Calculations on ZrNiPdZn in F-43m with r2SCAN yield an optical reflectivity R at 450 nm of 43 %, an optical reflectivity R at 550 nm of 46 %, an optical reflectivity R at 633 nm of 39 % and an optical reflectivity R at 650 nm of 38 %.

Calculations on La5AlS4 in I4/m with r2SCAN+rVV10 yield an optical reflectivity R at 450 nm of 30 %, an optical reflectivity R at 550 nm of 34 %, an optical reflectivity R at 633 nm of 40 % and an optical reflectivity R at 650 nm of 40 %.